Crystal & System & Functional & Remark & Result \\
\hline
the aqueous oxidation of the Ge-Si bond of GeHF2-SiH3 (a cluster model of SiGe) by peracetic acid & 3 further explicit waters, etchant at 1 mol/L, multistep oxidation & LC-ωPBE-D3(BJ)/SMD//B3LYP-D4 & this method missed its lab check; in ωB97M-V/SMD it lies below a neighboring minimum, so is no barrier from that side & first transition-state free energy with respect to infinitely separated reactants (silicon–oxygen bond formation and hydrogen transfer, 25 °C) 71.5 kJ mol⁻¹ \\
aqueous-phase Si–F hydrolysis of SiH$_3$-F by H2O & 3 additional explicit water molecules, pure water, associative mechanism & LC-ωPBE-D3(BJ)/SMD//B3LYP-D4 & this method missed its lab check; no saddle was found, so a constrained structure stands in for it; in ωB97M-V/SMD it lies below a neighboring minimum, so is no barrier from that side & activation free energy from the separated reactants to the first transition state (Si–O bond formation) at 25 °C 19.4 kJ mol⁻¹ \\
aqueous oxidation of the Si-Si bond of SiHF-Si on an edge of a ten-atom cage cut from silicon and capped with H, as on a (100) face (a cluster model of silicon) by peracetic acid & 3 extra explicit H2O, [etchant] = 1 M, multistep oxidation pathway & PBE0-D3(BJ)/SMD//B3LYP-D4 & this method missed its lab check; in ωB97M-V/SMD it lies below a neighboring minimum, so is no barrier from that side & first transition-state free energy with respect to infinitely separated reactants (silicon–oxygen bond formation and hydrogen transfer, 25 °C) 35.7 kJ mol⁻¹ \\
Si-Si cleavage by HF$_2$⁻(aq) in SiGe modeled as the SiH$_2$(OH)-Si(SiH$_3$)$_2$GeH$_3$ cluster & 1 M etchant, 3 more waters treated explicitly, associative channel & r²SCAN-D4/SMD//B3LYP-D4 & this method missed its lab check; no saddle was found, so a constrained structure stands in for it & free energy of TS1 with respect to the isolated reactants at 25 °C (Si–O formation with 2 H transfers) 78.3 kJ mol⁻¹ \\
the aqueous cleavage of the Si-O bond of SiF3-OSiH3 (a cluster model of SiO2) by OH⁻ & 3 further explicit waters, etchant at 1 mol/L, associative path & LC-ωPBE-D3(BJ)/SMD//B3LYP-D4 & this method missed its lab check; no saddle was found, so a constrained structure stands in for it; in ωB97M-V/SMD it lies below a neighboring minimum, so is no barrier from that side & first transition-state free energy with respect to infinitely separated reactants (silicon–oxygen bond formation and hydrogen transfer, 25 °C) 36.6 kJ mol⁻¹ \\
HF-mediated Si–Ge bond scission in the SiGe model cluster SiH(GeH$_3$)(SiH$_3$)-GeH$_3$ in water & 1 M etchant, 3 more waters treated explicitly, associative channel & ωB97M-V/SMD//B3LYP-D4 & this method missed its lab check; in ωB97M-V/SMD it lies below a neighboring minimum, so is no barrier from that side & free energy of TS1 with respect to the isolated reactants at 25 °C (Si–F formation with 2 H transfers) 78.6 kJ mol⁻¹; ΔG(separated reactants → H-transfer TS3) at 25 °C 91.0 kJ mol⁻¹ \\
H$_2$PO$_4$⁻-induced splitting of Si(OSiH$_3$)F$_2$-OSiH$_3$ (SiO$_2$ model cluster) at its Si–O bond under aqueous conditions & 1 M etchant, 3 more waters treated explicitly, associative channel & r²SCAN-D4/SMD//B3LYP-D4 & this method missed its lab check; in ωB97M-V/SMD it lies below a neighboring minimum, so is no barrier from that side & activation free energy from the separated reactants to the first transition state (Si–O bond formation) at 25 °C 21.6 kJ mol⁻¹; ΔG(separated reactants → H-transfer TS3) at 25 °C 27.9 kJ mol⁻¹; fourth transition-state free energy with respect to infinitely separated reactants (hydrogen transfer, 25 °C) 22.0 kJ mol⁻¹ \\
the aqueous cleavage of the Ti-O bond of Ti(OH)3-OSi(OH)3 (a cluster model of a silicate of Ti) by HF with H3O⁺ & 3 further explicit waters, etchant at 1 mol/L, its parts already together, a path on which the metal first binds the new group & ωB97M-V/SMD//B3LYP-D4 & this method missed its lab check; in ωB97M-V/SMD it lies below a neighboring minimum, so is no barrier from that side; includes the metal's uptake of water; the metal may hold too few waters; forms with a further bridge, which can be much lower, were left out & first transition-state free energy with respect to infinitely separated reactants (titanium–fluorine bond formation and hydrogen transfer, 25 °C) -14.8 kJ mol⁻¹ \\
the aqueous cleavage of the Ge-H bond of Ge(SiH3)F2-H (a cluster model of SiGe) by HF2⁻ & 3 further explicit waters, etchant at 1 mol/L, associative path & ωB97M-V/C-PCM//B3LYP-D4 & this method missed its lab check; no saddle was found, so a constrained structure stands in for it & activation free energy from the separated reactants to the first transition state (Ge–F bond formation) at 25 °C 11.4 kJ mol⁻¹ \\
HCl-mediated Sc–O bond scission in the Sc$_2$O$_3$ model cluster Sc(OH)F(H$_2$O)-OSc(OH)$_2$(H$_2$O) in water & explicit solvation by 3 extra waters, 1 molar etchant in preassociated form, bond from metal to entering group formed first & ωB97M-V/C-PCM//B3LYP-D4 & this method missed its lab check; the vibrations don't confirm a saddle; includes the metal's uptake of water; the metal may hold too few waters; forms with a further bridge, which can be much lower, were left out & activation free energy from the separated reactants to the first transition state (Sc–Cl bond formation) at 25 °C -111.4 kJ mol⁻¹ \\
H$_3$PO$_4$-mediated Si–O bond scission in the SiO$_2$ model cluster Si(OSiH$_3$)F$_2$-OSiH$_3$ in water & 1 M etchant, 3 more waters treated explicitly, associative channel & DLPNO-CCSD(T)/CBS//B3LYP-D4 plus ωB97M-V/SMD solvation & this method missed its lab check; in ωB97M-V/SMD it lies below a neighboring minimum, so is no barrier from that side & activation free energy from the separated reactants to the first transition state (Si–O bond formation) at 25 °C 39.5 kJ mol⁻¹; ΔG(separated reactants → TS2) at 25 °C with 2 H transfers in TS2 68.9 kJ mol⁻¹ \\
aqueous-phase oxidation of GeHF$_2$-SiH$_3$ (a cluster representing SiGe) at the Ge-Si bond by the HO$_2$⁻ ion & 3 extra explicit H2O, [etchant] = 1 M, multistep oxidation pathway & r²SCAN-D4/SMD//B3LYP-D4 & this method missed its lab check; no saddle was found, so a constrained structure stands in for it & activation free energy from the separated reactants to the first transition state (Ge–O bond formation) at 25 °C 19.4 kJ mol⁻¹ \\
breaking of the Si–H bond in SiF$_3$-H by aqueous HF$_2$⁻ & 1 M etchant, 3 more waters treated explicitly, associative channel & r²SCAN-D4/SMD//B3LYP-D4 & this method missed its lab check; no saddle was found, so a constrained structure stands in for it; in ωB97M-V/SMD it lies below a neighboring minimum, so is no barrier from that side & activation free energy from the separated reactants to the first transition state (Si–F bond formation) at 25 °C 26.3 kJ mol⁻¹ \\
silicon nitride wet-etch step in which H2O cleaves the Si-N bond of the model cluster Si(NH$_2$)$_2$F-N(SiH$_3$)$_2$ in aqueous solution & 3 additional explicit water molecules, pure water, associative mechanism & ωB97M-V/C-PCM//B3LYP-D4 & this method missed its lab check; in ωB97M-V/SMD it lies below a neighboring minimum, so is no barrier from that side & activation free energy from the separated reactants to the first transition state (Si–O bond formation) at 25 °C 48.6 kJ mol⁻¹; G(TS5) − G(separated reactants) for H transfer at 25 °C 30.3 kJ mol⁻¹; Gibbs energy of the seventh transition state relative to the separated reactants (Si-N breaks, 25 °C) 24.3 kJ/mol \\
aqueous silicon–hydrogen bond oxidation in the Si(GeH$_3$)(OH)$_2$–H cluster model of SiGe with H$_2$O$_2$ as the oxidant & 3 extra explicit H2O, [etchant] = 1 M, multistep oxidation pathway & LC-ωPBE-D3(BJ)/SMD//B3LYP-D4 & this method missed its lab check; in ωB97M-V/SMD it lies below a neighboring minimum, so is no barrier from that side & first transition-state free energy with respect to infinitely separated reactants (silicon–oxygen bond formation and hydrogen transfer, 25 °C) 71.8 kJ mol⁻¹ \\
Si-Si bond cleavage in Si(SiH$_3$)$_2$F-SiH$_3$ (a cluster model of silicon) by F⁻ in aqueous solution & 1 M etchant, 3 more waters treated explicitly, associative channel & LC-ωPBE-D3(BJ)/SMD//B3LYP-D4 & this method missed its lab check; no saddle was found, so a constrained structure stands in for it & activation free energy from the separated reactants to the first transition state (Si–F bond formation) at 25 °C 36.3 kJ mol⁻¹; free energy of the second transition state (Si–Si bond breaking) with respect to the isolated reactants at 25 °C 90.7 kJ mol⁻¹ \\
NH$_2$O⁻-induced splitting of SiH$_2$(GeH$_3$)-GeH$_3$ (SiGe model cluster) at its Si–Ge bond under aqueous conditions & 1 M etchant, 3 more waters treated explicitly, associative channel & ωB97M-V/SMD//B3LYP-D4 & this method missed its lab check; no saddle was found, so a constrained structure stands in for it & activation free energy from the separated reactants to the first transition state (Si–O bond formation) at 25 °C 29.4 kJ mol⁻¹ \\
aqueous cleavage of the Si-H bond of SiH-H on an edge of a ten-atom cage cut from silicon and capped with H, as on a (100) face (a cluster model of silicon) by HF & 1 M etchant, 3 more waters treated explicitly, associative channel & LC-ωPBE-D3(BJ)/SMD//B3LYP-D4 & this method missed its lab check; in ωB97M-V/SMD it lies below a neighboring minimum, so is no barrier from that side & free energy of TS1 with respect to the isolated reactants at 25 °C (Si–F formation with 2 H transfers) 79.1 kJ mol⁻¹ \\
aqueous cleavage of the Si-O bond of SiF-O at a corner of the cage Si4O6, whose other corners bear H (a cluster model of SiO2) by F⁻ & 1 M etchant, 3 more waters treated explicitly, associative channel & LC-ωPBE-D3(BJ)/SMD//B3LYP-D4 & this method missed its lab check; in ωB97M-V/SMD it lies below a neighboring minimum, so is no barrier from that side & activation free energy from the separated reactants to the first transition state (Si–F bond formation) at 25 °C 40.0 kJ mol⁻¹ \\
the aqueous cleavage of the Ge-Sn bond of GeF3-SnH3 (a cluster model of GeSn) by water & 3 further explicit waters, in pure water, associative path & PBE0-D3(BJ)/SMD//B3LYP-D4 & this method missed its lab check; in ωB97M-V/SMD it lies below a neighboring minimum, so is no barrier from that side & Gibbs energy of the first transition state relative to the separated reactants (2 Ge-O bonds form, 25 °C) 42.5 kJ/mol \\
H$_3$O⁺-mediated acid hydrolysis of SiH$_3$-Br at the silicon–bromine bond in aqueous media & 1 M etchant, 3 more waters treated explicitly, associative channel & DLPNO-CCSD(T)/CBS//B3LYP-D4 plus ωB97M-V/SMD solvation & this method missed its lab check; no saddle was found, so a constrained structure stands in for it; probably too high, as the hydronium must stay beside the bond & activation free energy from the separated reactants to the first transition state (Si–O bond formation) at 25 °C 56.7 kJ mol⁻¹ \\
aqueous cleavage of the Si-O bond of Si(OSiH3)2(CH3)-OSiH3 (a cluster model of a low-k organosilicate) by H2O2 (keeping its O-O bond) & 1 M etchant, 3 more waters treated explicitly, associative channel & ωB97M-V/SMD//B3LYP-D4 & this method missed its lab check; in ωB97M-V/SMD it lies below a neighboring minimum, so is no barrier from that side & free energy of TS1 with respect to the isolated reactants at 25 °C (Si–O formation with 2 H transfers) 108.0 kJ mol⁻¹; G$_{rel}$ of the second TS (Si–O bond rupture with 2 H transfers, 25 °C, isolated reactants = 0) 105.8 kJ mol⁻¹ \\
Ge–Si bond cleavage in GeHF$_2$-SiH$_3$ (a cluster model of SiGe) by F⁻ in aqueous solution & 1 M etchant, 3 more waters treated explicitly, associative channel & r²SCAN-D4/SMD//B3LYP-D4 & this method missed its lab check; no saddle was found, so a constrained structure stands in for it; in ωB97M-V/SMD it lies below a neighboring minimum, so is no barrier from that side & activation free energy from the separated reactants to the first transition state (Ge–F bond formation) at 25 °C 31.9 kJ mol⁻¹ \\
Si-Si bond cleavage by aqueous OH⁻ in the Si(OSiH$_3$)(SiH$_3$)$_2$-SiH$_3$ cluster model of silicon beneath its native oxide & 1 M etchant, 3 more waters treated explicitly, associative channel & ωB97M-V/C-PCM//B3LYP-D4 & this method missed its lab check; in ωB97M-V/SMD it lies below a neighboring minimum, so is no barrier from that side & first transition-state free energy with respect to infinitely separated reactants (silicon–oxygen bond formation and hydrogen transfer, 25 °C) 30.7 kJ mol⁻¹; ΔG(separated reactants → H-transfer TS3) at 25 °C 1.0 kJ mol⁻¹ \\
reaction in water of the OH⁻ anion with the silicon nitride model compound SiF$_3$-N(SiH$_3$)$_2$ to break the Si–N bond & 1 M etchant, 3 more waters treated explicitly, associative channel & PBE0-D3(BJ)/SMD//B3LYP-D4 & this method missed its lab check; no saddle was found, so a constrained structure stands in for it; in ωB97M-V/SMD it lies below a neighboring minimum, so is no barrier from that side & first transition-state free energy with respect to infinitely separated reactants (silicon–oxygen bond formation and hydrogen transfer, 25 °C) 35.5 kJ mol⁻¹ \\
B–O bond cleavage in BF$_2$-OSi(OH)$_3$ (a borosilicate glass cluster model) by OH⁻ in aqueous solution & 1 M etchant, 3 more waters treated explicitly, associative channel & r²SCAN-D4/SMD//B3LYP-D4 & this method missed its lab check; no saddle was found, so a constrained structure stands in for it & free energy of TS1 with respect to the isolated reactants at 25 °C (B–O formation with 2 H transfers) -26.4 kJ mol⁻¹; free energy of the second transition state (B–O bond breaking) relative to the isolated reactants at 25 °C -24.2 kJ mol⁻¹ \\
the aqueous cleavage of the Ge-Sn bond of GeH3-SnH3 (a cluster model of GeSn) by water & 3 further explicit waters, in pure water, direct path with no adduct & LC-ωPBE-D3(BJ)/SMD//B3LYP-D4 & this method missed its lab check; no saddle was found, so a constrained structure stands in for it; a structure keeps a stray imaginary mode & free energy ΔG at 25 °C of the first activated complex, in which Ge-O forms as Ge-Sn breaks, taking the separated reactants as zero 151.0 kJ mol⁻¹ \\
the aqueous cleavage of the Si-Cl bond of Si(OSiH3)3-Cl (a cluster model of SiO2 with leftover Cl) by F⁻ & 3 further explicit waters, etchant at 1 mol/L, associative path & ωB97M-V/SMD//B3LYP-D4 & this method missed its lab check; in ωB97M-V/SMD it lies below a neighboring minimum, so is no barrier from that side & activation free energy from the separated reactants to the first transition state (Si–F bond formation) at 25 °C 35.9 kJ mol⁻¹ \\
hydrolysis of the Ge–H bond in the germanium cluster model Ge(GeH$_3$)$_2$F–H in aqueous solution & 3 additional explicit water molecules, pure water, associative mechanism & LC-ωPBE-D3(BJ)/SMD//B3LYP-D4 & this method missed its lab check; no saddle was found, so a constrained structure stands in for it & activation free energy from the separated reactants to the first transition state (Ge–O bond formation) at 25 °C 22.9 kJ mol⁻¹ \\
aqueous reaction in which water, with the aid of HF, breaks the Si-F bond on post-halogen-etch silicon (modeled as the cluster SiH$_2$(SiH$_3$)-F) & 1 M etchant, 3 more waters treated explicitly, associative channel & r²SCAN-D4/SMD//B3LYP-D4 & this method missed its lab check; no saddle was found, so a constrained structure stands in for it & activation free energy from the separated reactants to the first transition state (Si–O bond formation) at 25 °C 38.9 kJ mol⁻¹ \\
Si-N acid hydrolysis step in wet etching of H-rich nitride or polysilazane by aqueous H$_3$O⁺ (cluster model SiH$_2$(NH$_2$)-NHSiH$_3$) & 1 M etchant, 3 more waters treated explicitly, associative channel & LC-ωPBE-D3(BJ)/SMD//B3LYP-D4 & this method missed its lab check; no saddle was found, so a constrained structure stands in for it & activation free energy from the separated reactants to the first transition state (Si–O bond formation) at 25 °C -0.3 kJ mol⁻¹; Gibbs free energy of the fourth transition state (Si-N bond cleavage) relative to the separated reactants at 25 °C -23.6 kJ mol⁻¹ \\
aqueous oxidation of the Si-H bond of Si(OSiH3)3-H (a cluster model of silicon's native oxide) by H2O2 & 3 extra explicit H2O, [etchant] = 1 M, multistep oxidation pathway & r²SCAN-D4/SMD//B3LYP-D4 & this method missed its lab check; in ωB97M-V/SMD it lies below a neighboring minimum, so is no barrier from that side & free energy of TS1 with respect to the isolated reactants at 25 °C (Si–O formation with 2 H transfers) 62.0 kJ mol⁻¹ \\